DFT results

AM05 gives B₃N₂P [I-4m2] (+3% uniaxial strain along [100]) a strain energy of 11.37 meV per atom and a uniaxial tensile stress (negative in compression) of 15.70 GPa.
r2SCAN meta-GGA gives kesterite Cu2ZnSnSe4 [I-4] (+0.5% biaxial strain in the (100) plane) a strain energy of 0.262 meV per atom and a mean in-plane stress (negative in compression) of 0.362 GPa.
PET-OMAD-S (machine-learned potential) gives Sr₂GeSe₄ [Ama2] (-2.25% biaxial strain in the (001) plane) a strain energy of 4.160 meV per atom and a mean in-plane stress (negative in compression) of -1.077 GPa.
DFT (PBEsol) gives ordered Ge₀.₂₅Si₀.₇₅ [P3m1] (-2.4% biaxial strain in the (0001) plane) a strain energy of 16.66 meV per atom and a mean in-plane stress (negative in compression) of -5.587 GPa.
PET-OMat-S (machine-learned potential) predicts that Bi₂IrLiO₆ [R3] (-3.6% biaxial strain in the (11-20) plane) has a strain energy of 11.27 meV per atom and a mean in-plane stress (negative in compression) of -3.978 GPa.
GFN1-xTB (tight binding) predicts that CuAu-ordered Ga₀.₅Al₀.₅As (-1.5% biaxial strain in the (100) plane) has a strain energy of 3.706 meV per atom and a mean in-plane stress (negative in compression) of -1.748 GPa.
bond-order (force field) predicts that wurtzite zinc telluride (+3.38% shear strain between [1-100] and [11-20]) has a strain energy of 2.039 meV per atom and a shear stress τ of 0.698 GPa.
vdW-DF3-opt2 gives barium hexafluoronickelate(IV) [R-3m] (+2% uniaxial strain along [1-100], other dimensions held) a strain energy of 1.471 meV per atom and a uniaxial tensile stress (negative in compression) of 1.655 GPa.
rVV10 gives GaAuTe₂ [P1] (+1% biaxial strain in the (001) plane) a strain energy of 1.143 meV per atom and a mean in-plane stress (negative in compression) of 0.589 GPa.
PET-MAD-S 1.6 (machine-learned potential) gives Cr3Si-type RhNb₃ (+1.5% biaxial strain in the (001) plane) a strain energy of 8.740 meV per atom and a mean in-plane stress (negative in compression) of 5.270 GPa.
PET-MAD-S 1.6 (machine-learned potential) predicts that β-zirconium molybdate (+2% uniaxial strain along [100], other dimensions held) has a strain energy of 2.867 meV per atom and a uniaxial tensile stress (negative in compression) of 3.535 GPa.
MACE-MPA-0 (machine-learned potential) gives Al₆PdCa [P4/mmm] (-1.6% biaxial strain in the (001) plane) a strain energy of 3.147 meV per atom and a mean in-plane stress (negative in compression) of -1.631 GPa.
DFT (PBEsol) gives Ag2CdSiSSe3 [Cm] (+1% biaxial strain in the (001) plane) a strain energy of 0.760 meV per atom and a mean in-plane stress (negative in compression) of 0.504 GPa.
DFT (PBEsol) predicts that GeSi7 [Cm] (-0.8% biaxial strain in the (001) plane) has a strain energy of 1.533 meV per atom and a mean in-plane stress (negative in compression) of -1.499 GPa.
EAM (force field) gives Mo₈W [I4/mmm] (+3.6% biaxial strain in the (100) plane, other dimensions held) a strain energy of 74.71 meV per atom and a mean in-plane stress (negative in compression) of 19.24 GPa.
DFT (PBEsol) gives zinc sulfide [P3m1] (-1% biaxial strain in the (10-10) plane) a strain energy of 1.681 meV per atom and a mean in-plane stress (negative in compression) of -1.406 GPa.
r2SCAN meta-GGA gives In5NP3As [Imm2] (-3% uniaxial strain along [100], other dimensions held) a strain energy of 9.248 meV per atom and a uniaxial tensile stress (negative in compression) of -4.239 GPa.
HSE06 hybrid DFT predicts that B5P3AsSb [R3m] (+5.4% shear strain between [1-100] and [0001]) has a strain energy of 14.86 meV per atom and a shear stress τ of 6.635 GPa.
r2SCAN meta-GGA gives LiSc2NbO6 [R3] (+4.5% biaxial strain in the (0001) plane) a strain energy of 43.87 meV per atom and a mean in-plane stress (negative in compression) of 12.84 GPa.
PET-MAD-S 1.6 (machine-learned potential) predicts that V₂LuLaO₈ [I-4m2] (+1% biaxial strain in the (001) plane, other dimensions held) has a strain energy of 2.110 meV per atom and a mean in-plane stress (negative in compression) of 2.352 GPa.
r2SCAN+SOC gives TlLi₂AsI₆ [R-3] (+2% uniaxial strain along [0001]) a strain energy of 0.571 meV per atom and a uniaxial tensile stress (negative in compression) of 0.242 GPa.
DFT (PBEsol) predicts that BaPbLu4O8 [Amm2] (+1.5% biaxial strain in the (001) plane) has a strain energy of 4.324 meV per atom and a mean in-plane stress (negative in compression) of 3.135 GPa.
MACE-MPA-0 (machine-learned potential) gives CuPt-ordered GaP₀.₅As₀.₅ [R3m] (+0.5% biaxial strain in the (0001) plane) a strain energy of 0.543 meV per atom and a mean in-plane stress (negative in compression) of 0.778 GPa.
PET-OMAD-S (machine-learned potential) predicts that Rh₂WMg [P4/mmm] (+4.5% biaxial strain in the (100) plane, other dimensions held) has a strain energy of 63.57 meV per atom and a mean in-plane stress (negative in compression) of 13.58 GPa.
CHGNet 0.3.0 (machine-learned potential) gives WAs2 [C2/m] (-1% biaxial strain in the (001) plane) a strain energy of 1.240 meV per atom and a mean in-plane stress (negative in compression) of -1.112 GPa.
SevenNet-0 (machine-learned potential) predicts that BaSnF6 [R-3m] (+2% uniaxial strain along [11-20]) has a strain energy of 0.934 meV per atom and a uniaxial tensile stress (negative in compression) of 0.916 GPa.
PET-OMAD-S (machine-learned potential) predicts that InGa2Al3As4Sb2 [Cm] (-1.5% uniaxial strain along [100]) has a strain energy of 1.449 meV per atom and a uniaxial tensile stress (negative in compression) of -1.201 GPa.
Stillinger-Weber (force field) predicts that ordered Cd₀.₆₂₅Hg₀.₃₇₅S [P3m1] (-3% biaxial strain in the (0001) plane, other dimensions held) has a strain energy of 22.35 meV per atom and a mean in-plane stress (negative in compression) of -5.068 GPa.
vdW-DF2 predicts that NiTiGe [Pnma] (+2% uniaxial strain along [010]) has a strain energy of 2.424 meV per atom and a uniaxial tensile stress (negative in compression) of 2.624 GPa.
PET-OMAD-S+D3(BJ) (machine-learned potential) predicts that ordered Mg₀.₂₅Cd₀.₇₅S [P3m1] (+3% uniaxial strain along [0001]) has a strain energy of 4.085 meV per atom and a uniaxial tensile stress (negative in compression) of 1.931 GPa.
DFT (PBEsol) gives Al₄InPAs₄ [R3m] (-0.75% uniaxial strain along [0001]) a strain energy of 0.497 meV per atom and a uniaxial tensile stress (negative in compression) of -0.909 GPa.
rVV10 predicts that TeAsCl [P6₃mc] (-2.4% uniaxial strain along [1-100]) has a strain energy of 2.919 meV per atom and a uniaxial tensile stress (negative in compression) of -1.415 GPa.